compound; symmetry; functional; remark; energy of mixing from WMoS2Se2 and NbMoS2Se2 in the P-6m2 structure [meV/atom]
NbW2Mo3S6Se6; P-62m; MACE-MPA-0 (machine-learned potential); doubtful: it includes the strain energy of another functional's geometry; -3.725